Calculated properties

| Formula | Space group | System | Method | Surface energy per unit area [J/m^2] |
|---|---|---|---|---|
| (13-1)-oriented ScZn₈In₇P₈S₈ surface | P1, #1 | - | r2SCAN | 0.6 |
| (100)-oriented Y₂Ni₅Cu₅ surface | Pmmm, #47 | spin polarization neglected | RPBE | 1.4 |